Calculated properties

Q: What does r2SCAN give for RuMnV4 in P4/mmm, No. 123?
A: The reflectance at 450 nm is 59 %, the reflectance at 550 nm is 60 %, the reflectance at 633 nm is 59 % and the reflectance at 650 nm is 59 %.

Q: What does r2SCAN+rVV10 give for Y6Sb3As2Te in C2/m, No. 12?
A: The reflectance at 450 nm is 35 %, the reflectance at 550 nm is 37 %, the reflectance at 633 nm is 37 % and the reflectance at 650 nm is 37 %.

Task: estimate the r2SCAN result for PtMg11La in C2/m, No. 12.
Answer: reflectance at 450 nm 66 %, reflectance at 550 nm 71 %, reflectance at 633 nm 74 % and reflectance at 650 nm 74 %

Task: estimate the r2SCAN+rVV10 result for SnRb3Sb3 in Cm, No. 8.
Answer: reflectance at 450 nm 36 %, reflectance at 550 nm 35 %, reflectance at 633 nm 33 % and reflectance at 650 nm 32 %